DFT results

Ta$_6$FeGa$_2$ in P$\bar{6}$2m, hexagonal by r²SCAN → mean interband ε″ (800–2500 nm) 38
Rh2CrGa in P4/mmm by r²SCAN → mean interband ε″ (800–2500 nm) 38
Y$_6$Si$_2$SeS$_3$ in C2/m, monoclinic by r²SCAN → mean interband ε″ (800–2500 nm) 7.8
AgCuScSe$_3$ in Cmcm, orthorhombic by r²SCAN+rVV10 → mean interband ε″ (800–2500 nm) 9.9
MgZr2Pt9 in P4/mmm by r²SCAN → mean interband ε″ (800–2500 nm) 22
Ag7Au2Al2 in C2/m by r²SCAN → mean interband ε″ (800–2500 nm) 41
SrMgGa$_2$Si in Imm2, orthorhombic by r²SCAN → mean interband ε″ (800–2500 nm) 23
Hf$_3$Co$_2$Ru in P4/mmm, tetragonal by r²SCAN → mean interband ε″ (800–2500 nm) 21